Calculated properties

| Compound | Space group | Case | Theory | Result |
|---|---|---|---|---|
| AgBS2 | R3c, No. 161 | holes | HSE06+SOC | Seebeck coefficient at 300 K and a carrier concentration of 1e+18 cm⁻³ 614 uV/K; Seebeck coefficient at 300 K and a carrier concentration of 1e+19 cm⁻³ 416 uV/K; Seebeck coefficient at 300 K and a carrier concentration of 1e+20 cm⁻³ 219 uV/K; Seebeck coefficient at 300 K and a carrier concentration of 1e+21 cm⁻³ 58 uV/K |
| Ba2YNbO6 | Fm-3m | - | r²SCAN | average electronic dielectric constant 4.43 |
| Hf3Te2 | I4/mmm | at 600 K | r²SCAN+rVV10 | median heat-carrier speed in the least thermally conductive direction 1.1 km/s; median relaxation time of heat-carrying phonons along the lowest-κ direction 110 ps |
| Ho2NiB4O10 | P2_1/c, No. 14 | - | r²SCAN+U and HSE06 | static dielectric constant 9.4 |
| CaFeTaO5 | C2/c, No. 15 | - | r²SCAN+U and HSE06 | electronic dielectric constant 4.12; ionic permittivity 27.8; n 2.03; refractive index anisotropy (Δn) 0.073; below-gap reflectance 0.116; electronic part of the polarisability (αel) 12.9 Å³ per formula unit |
| CaYON | P4/mmm, No. 123 | - | r²SCAN | electronic dielectric constant 6.11; ionic permittivity 36.0; n 2.47; refractive index anisotropy (Δn) 0.317; below-gap reflectance 0.180; electronic part of the polarisability (αel) 8.59 Å³ per formula unit |
| Li3GaSiO5 | Pna2_1, No. 33 | at 600 K | r²SCAN | median mean free path of heat-carrying phonons 31 nm; median phonon group velocity (heat-carrying modes) 3.6 km/s; median relaxation time of heat-carrying phonons 8.1 ps |
| BeGeN2 | Pna2_1, No. 33 | holes | HSE06+SOC | maximum PF/τ at 300 K with a Seebeck coefficient of at least 100 μV/K in magnitude 13 ×10¹⁰ W/(m K² s) |